TaTiNb22 (space group C2/m) by HSEsol (remark: doubtful: it includes the strain energy of another functional's geometry) -> alloy formation enthalpy from the Cmmm parent compounds TiNb11 and TaNb11 -0.785 meV atom⁻¹